{"compound": "In3P2As", "space_group": "Pmm2", "system": "-1% biaxial strain in the (001) plane", "method": "PET-OMat-S+D3(BJ) (machine-learned potential)", "energy relative to the unstrained cell [meV/atom]": 1.292, "mean in-plane stress, positive in tension [GPa]": -0.790}
{"compound": "ordered Ge0.25Si0.75O2", "space_group": "C2", "system": "+4.5% biaxial strain in the (001) plane, other dimensions held", "method": "GGA-PBE", "energy relative to the unstrained cell [meV/atom]": 9.279, "mean in-plane stress, positive in tension [GPa]": 2.185}
{"compound": "rubidium bromide (RbBr)", "space_group": "Pm-3m", "system": "+4.5% shear strain between [001] and [110]", "method": "MACE-MPA-0 (machine-learned potential)", "energy relative to the unstrained cell [meV/atom]": 1.364, "shear stress [GPa]": 0.261}
{"compound": "ordered Cd0.5Zn0.5Se", "space_group": "P3m1", "system": "+1.5% uniaxial strain along [0001], other dimensions held", "method": "Stillinger-Weber (force field)", "energy relative to the unstrained cell [meV/atom]": 1.674, "uniaxial stress, positive in tension [GPa]": 1.434}
{"compound": "zirconium tetrachloride (ZrCl4)", "space_group": "P2/c", "system": "-3.6% biaxial strain in the (001) plane, other dimensions held", "method": "PET-OMat-S+D3(BJ) (machine-learned potential)", "energy relative to the unstrained cell [meV/atom]": 6.804, "mean in-plane stress, positive in tension [GPa]": -1.280}
{"compound": "Pt3Se4Te2", "space_group": "P-3m1", "system": "-0.75% biaxial strain in the (0001) plane", "method": "PBE+D3(BJ)", "energy relative to the unstrained cell [meV/atom]": 1.312, "mean in-plane stress, positive in tension [GPa]": -1.317}
{"compound": "ordered Sn0.5Si0.5O2", "space_group": "P21", "system": "+1.2% uniaxial strain along [100]", "method": "r²SCAN", "energy relative to the unstrained cell [meV/atom]": 0.044, "uniaxial stress, positive in tension [GPa]": 0.345}
{"compound": "Cd2ZnS2Se", "space_group": "P3m1", "system": "+1.2% uniaxial strain along [11-20]", "method": "SevenNet-0 (machine-learned potential)", "energy relative to the unstrained cell [meV/atom]": 0.518, "uniaxial stress, positive in tension [GPa]": 0.545}
{"compound": "Al3SbAs2", "space_group": "P3m1", "system": "+6.75% shear strain between [11-20] and [1-100]", "method": "r²SCAN", "energy relative to the unstrained cell [meV/atom]": 15.38, "shear stress [GPa]": 2.917}
{"compound": "h-BN", "space_group": "P63/mmc", "system": "+1% uniaxial strain along [1-100]", "method": "LDA", "energy relative to the unstrained cell [meV/atom]": 2.366, "uniaxial stress, positive in tension [GPa]": 8.845}
{"compound": "inverse spinel magnesium orthostannate", "space_group": "Imma", "system": "+4.5% shear strain between [010] and [001]", "method": "PBE+D3", "energy relative to the unstrained cell [meV/atom]": 7.120, "shear stress [GPa]": 4.185}
{"compound": "GeSi5", "space_group": "C2/m", "system": "-0.5% uniaxial strain along [001]", "method": "GGA-PBEsol", "energy relative to the unstrained cell [meV/atom]": 0.314, "uniaxial stress, positive in tension [GPa]": -0.969}
{"compound": "SnSi2Ge3", "space_group": "I-4m2", "system": "+1.2% shear strain between [100] and [001]", "method": "GFN1-xTB (tight binding)", "energy relative to the unstrained cell [meV/atom]": 0.393, "shear stress [GPa]": 0.438}
{"compound": "ZrCoBi", "space_group": "F-43m", "system": "+3% biaxial strain in the (110) plane", "method": "CHGNet 0.3.0 (machine-learned potential)", "energy relative to the unstrained cell [meV/atom]": 7.315, "mean in-plane stress, positive in tension [GPa]": 1.654}
{"compound": "In3GaTe2Se2", "space_group": "Cm", "system": "-1.5% uniaxial strain along [100]", "method": "PBE+D3(BJ)", "energy relative to the unstrained cell [meV/atom]": 0.708, "uniaxial stress, positive in tension [GPa]": -0.373}
{"compound": "ordered CdSe0.5Te0.5", "space_group": "P3m1", "system": "+1.5% biaxial strain in the (0001) plane", "method": "bond-order (force field)", "energy relative to the unstrained cell [meV/atom]": 3.670, "mean in-plane stress, positive in tension [GPa]": 1.232}